Calculated properties

| crystal | space group | case | theory | result |
|---|---|---|---|---|
| EuMg$_2$Sb$_2$ | P-3m1, no. 164 | As$_\text{Sb}$ defect, 16.7% As substitution | PBEsol | mean density of states in a window of roughly ±0.4 eV centred on E$_F$ 1.427 states/eV per atom; spin polarization around the Fermi energy 97.04 %; total spin magnetic moment of the cell 21 Bohr magnetons; largest local magnetic moment (spin contribution) 6.863 Bohr magnetons |
| ScRhCoIn | F-43m, no. 216 | neutral Sc$_\text{Rh}$ defect, 32-site supercell | HSE12 | mean density of states in a window of roughly ±0.4 eV centred on E$_F$ 0.413 states/eV per atom; spin polarization around the Fermi energy -6.35 %; total spin magnetic moment of the cell 7.261 Bohr magnetons; largest local magnetic moment (spin contribution) 1.769 Bohr magnetons |
| VRh$_3$ | P6$_3$/mmc, no. 194 | neutral Rh$_\text{V}$ defect, 24-site supercell | r²SCAN | mean density of states in a window of roughly ±0.4 eV centred on E$_F$ 0.850 states/eV per atom |
| ordered Hf$_2$CSi$_{0.5}$Ge$_{0.5}$ | P-6m2, no. 187 | - | WC | mean density of states in a window of roughly ±0.4 eV centred on E$_F$ 0.349 states/eV per atom |
| NpGe3 | P4/mmm | - | PBEsol | mean density of states in a window of roughly ±0.4 eV centred on E$_F$ 1.369 states/eV per atom; largest local magnetic moment (spin contribution) 2.956 Bohr magnetons |
| HfZr$_2$PtAu$_2$Al$_3$ | Amm2, no. 38 | - | r2SCAN+rVV10 | mean density of states in a window of roughly ±0.4 eV centred on E$_F$ 0.361 states/eV per atom |
| Ga$_8$Ge | C2/m, no. 12 | Zn$_\text{Ga}$ defect (next to 8 Ga and 1 Ge), 1 out of 24 | HSE06 | mean density of states in a window of roughly ±0.4 eV centred on E$_F$ 0.338 states/eV per atom |
| Hf$_2$NbAl | Cmcm, no. 63 | neutral Nb$_\text{Hf}$ defect, 32-site supercell | PBEsol | mean density of states in a window of roughly ±0.4 eV centred on E$_F$ 0.922 states/eV per atom |
| MnNi$_6$Zn | P-6m2, no. 187 | - | vdW-DF-C09 | mean density of states in a window of roughly ±0.4 eV centred on E$_F$ 1.185 states/eV per atom; spin polarization around the Fermi energy -9.18 %; largest local magnetic moment (spin contribution) 2.818 Bohr magnetons |
| orthorhombic RuB$_2$ | - | Y$_\text{Ru}$ defect, 1 out of 8 | AM05 | mean density of states in a window of roughly ±0.4 eV centred on E$_F$ 0.306 states/eV per atom |
| Sc8Se | P-62m | neutral Sc vacancy (13-fold site), 27-atom cell | HSE06 | mean density of states in a window of roughly ±0.4 eV centred on E$_F$ 0.719 states/eV per atom |
| Ti$_3$GaC | C2/m, no. 12 | - | HSE06 | mean density of states in a window of roughly ±0.4 eV centred on E$_F$ 0.480 states/eV per atom |
| SrAg7Zn5 | C2 | neutral Ag interstitial, 26-atom cell | HSE06 | mean density of states in a window of roughly ±0.4 eV centred on E$_F$ 0.269 states/eV per atom |
| Sr$_7$Au$_3$ | P6$_3$mc, no. 186 | - | HSE06 | mean density of states in a window of roughly ±0.4 eV centred on E$_F$ 0.652 states/eV per atom |
| La$_2$Ru$_2$Zn | C2/m, no. 12 | neutral Zn$_\text{i}$ defect, 30-site supercell | optPBE-vdW | mean density of states in a window of roughly ±0.4 eV centred on E$_F$ 0.673 states/eV per atom |
| Ti$_2$WIn | P4/mmm, no. 123 | neutral Va$_\text{In}$ defect, 32-site supercell | r²SCAN | mean density of states in a window of roughly ±0.4 eV centred on E$_F$ 0.680 states/eV per atom |